First-principles data

Crystal; Space group; Case; Theory; Result
HfSi (hafnium monosilicide); Cmmm; -; LAK; "electronic density of states near the Fermi level (within about 0.2 eV) 0.422 states/eV per atom; Fermi-surface average of v_F 5.696 10⁵ m/s"
Nb3Ga4; Immm; -; r²SCAN; ΔH_f -0.26 eV atom⁻¹
C14H24N2NiO15P4; C2/c; -; SCAN+rVV10; highest spin moment of any atom 1.681 Bohr magnetons
YScTaNbO8; P2; -; HSE; calculated minimum vertical band gap 5.328 eV
Ti2CoZn; P4/mmm; -; PET-OMat-S (machine-learned potential); "Hill shear modulus 34.23 GPa; modulus of elasticity (Hill average) 94.60 GPa; elastic stiffness coefficient c11 171.1 GPa; elastic stiffness coefficient c12 121.3 GPa; elastic stiffness coefficient c13 116.7 GPa; elastic stiffness coefficient c33 154.7 GPa"
1T-niobium ditelluride; P-3m1; -2.4% uniaxial strain along [11-20]; PBEsol+D3(BJ)-ATM; "electronic density of states near the Fermi level (within about 0.2 eV) 0.643 states/eV per atom; Fermi-surface average of v_F 4.815 10⁵ m/s; strain energy per atom 4.678 meV/atom; σ_uniaxial (tensile > 0) -2.682 GPa"
Ti3InN; Pm-3m; -; WC; V/N 14.4 Å³ per atom
Cr4TiSe8; P-3m1; -; GGA-PBEsol; ΔH_f -0.62 eV atom⁻¹
RuSb; Pnma; +2.4% biaxial strain in the (010) plane, other dimensions held; vdW-DF2; "electronic density of states near the Fermi level (within about 0.2 eV) 1.002 states/eV per atom; strain energy per atom 16.05 meV/atom; ⟨σ_∥⟩ (tension positive) 5.079 GPa"
TiMoNi4Ag2; P-4m2; -; SevenNet-0 (machine-learned potential); "Hill shear modulus 42.99 GPa; modulus of elasticity (Hill average) 118.7 GPa; elastic stiffness coefficient c11 200.5 GPa; elastic stiffness coefficient c12 158.4 GPa; elastic stiffness coefficient c13 139.1 GPa; elastic stiffness coefficient c33 209.7 GPa"
W2V2Se3Te5; P3m1; -; rev-vdW-DF2; "ρ_calc 7.965 g/cc; avg. NN distance r_NN 2.620 Å; lattice constant a 3.465 Å; unit-cell parameter c 26.95 Å; average distance from the V site to its 6 nearest neighbors 2.603 Å"
Ni5CuAl4; P4/mmm; -; BEEF-vdW; ΔH_f -0.54 eV atom⁻¹